orthorhombic BaSi6N8 in No. 44, +1% biaxial strain in the (100) plane
functional: r2SCAN
maximum distance from Si to its first-shell neighbors: 1.767 angstrom
out-of-plane strain ε⊥ for the (100) orientation: -0.595 %